First-principles data

When WZn6 in Fm-3m is calculated with PET-OMAD-S (machine-learned potential) (remark: without LO-TO splitting), the highest zone-center phonon frequency is 234 cm⁻¹.